Within RPBE ΔSCF on r2SCAN+rVV10 geometries, a surface Ir atom (bonded to 9 Ir, and to C of the adsorbate; 0.1 Å above the adsorbate-free surface's top heavy atom) beside intact adsorbed CF3 on clean Ir(111) surface (coverage 0.98 per nm²) (remark: its lab check passed, but had no case like this) is found to have an Ir 4f7/2 BE (vs. E_F, one-point calibration to experiment) of 60.57 eV and an Ir 4f7/2 core-level shift with respect to the substrate line of -0.23 eV.